Computed values

1. (110)-oriented cubic NbSeI surface in #216, 9.4 Å film: PET-MAD-S 1.6 (machine-learned potential) surface energy 0.8 J m-2
2. (100)-oriented tetragonal LiZnPO<sub>4</sub> surface in #82, 4.7 Å film: DFT-PBEsol surface energy 0.6 J m-2
3. (001)-oriented orthorhombic Ir<sub>5</sub>Rh<sub>4</sub> surface in #71, 17.1 Å film: r²SCAN+D3(BJ)-ATM+SOC (remark: doubtful: it includes the strain energy of another functional's geometry) surface energy 3.3 J m-2
4. Zr2ZnN in R-3m, (11-20) surface, 6.5 Å film: PET-OMat-S (machine-learned potential) surface energy 1.7 J m-2
5. Sr2V2O7 in C2/m, (110) surface, 17.6 Å film: mBEEF (remark: doubtful: it includes the strain energy of another functional's geometry) surface energy 0.5 J m-2
6. Ti6RuCu5 in Cmm2, (010) surface, 6.5 Å film: r²SCAN+rVV10 surface energy 2.1 J m-2
7. (110)-oriented β-TaNO surface, 7.0 Å film: DFT-PBEsol surface energy 1.8 J m-2
8. Ti2NbAl9 in Immm, (001) surface, 11.5 Å film: PET-MAD-S 1.6 (machine-learned potential) surface energy 1.9 J m-2
9. (110)-oriented tetragonal Nb<sub>2</sub>MnPd surface in #123, 4.1 Å film: HSE03 (remark: doubtful: it includes the strain energy of another functional's geometry) surface energy 2.3 J m-2
10. (100)-oriented tetragonal WRh<sub>2</sub>Cu surface in #139, 7.7 Å film: r²SCAN+SOC surface energy 2.8 J m-2
11. (110)-oriented tetragonal WPd<sub>3</sub>Cu<sub>2</sub> surface in #123, 5.9 Å film: DFT-r2SCAN surface energy 2.1 J m-2
12. (11-20)-oriented hexagonal InGa<sub>4</sub>Bi surface in #191, 7.1 Å film: PET-OMat-S (machine-learned potential) surface energy 0.3 J m-2
13. (100)-oriented tetragonal Li<sub>2</sub>MgTiO<sub>4</sub> surface in #119, 6.0 Å film: DFT-HSE06 surface energy 0.8 J m-2
14. Ca2ZrO4 in Pbam, (010) surface, 19.6 Å film: DFT-HSE06 surface energy 1.2 J m-2
15. (100)-oriented tetragonal BeZnSn<sub>2</sub>As<sub>4</sub> surface in #121, 5.8 Å film: PET-MAD-S 1.6 (machine-learned potential) surface energy 0.9 J m-2
16. La3Ni7Cu2 in C2/m, (100) surface, 8.2 Å film: HISS (remark: doubtful: it includes the strain energy of another functional's geometry) surface energy 1.3 J m-2